{"compound": "TiNbSnC", "space_group": "P6_3mc", "method": "SG4", "average volume per atom [Å^3/atom]": 14.9}
{"compound": "Ag2CdGeSe2Te2", "space_group": "C2", "method": "M06-SX", "theoretical min. direct gap [eV]": 0.865}
{"compound": "CuAlSTe", "space_group": "I2_12_12_1", "method": "LAK", "theoretical min. direct gap [eV]": 1.448}
{"compound": "MgZr3Ir2NiAl2", "space_group": "Amm2", "method": "PET-OMat-S (machine-learned potential)", "E_form [eV/atom]": -0.73}
{"compound": "PtNi4Al5", "space_group": "P4/mmm", "method": "r²SCAN", "E_form [eV/atom]": -0.74}
{"compound": "ZnTl2SnSb4", "space_group": "I-42m", "method": "MGGAC", "remark": "doubtful: the gap is so narrow that the bands may be crossed or inverted", "theoretical bandgap [eV]": 0.10}
{"compound": "Be3Zn2Se2Te3", "space_group": "R3m", "method": "PBE0", "theoretical bandgap [eV]": 2.71}
{"compound": "wurtzite aluminum nitride", "space_group": "P6_3mc", "system": "+1% [0001] uniaxial strain", "method": "HSE", "theoretical bandgap [eV]": 5.63, "lab value": "unstrained AlN (wurtzite, P63mc): band gap = 6.2 eV (298 K)"}
{"compound": "K2TeBr4I2", "space_group": "I4/m", "system": "(001) in-plane biaxial strain of +1.5%", "method": "HSE", "theoretical bandgap [eV]": 2.34}
{"compound": "NBrCl", "space_group": "P-1", "method": "LDA", "remark": "doubtful: it includes the strain energy of another functional's geometry", "E_form [eV/atom]": -0.26}
{"compound": "CsGeP", "space_group": "P3m1", "method": "vdW-DF3-opt1", "me* [m₀]": 0.28}
{"compound": "Mg2NaInSe4", "space_group": "Cm", "method": "r²SCAN", "average volume per atom [Å^3/atom]": 28.1}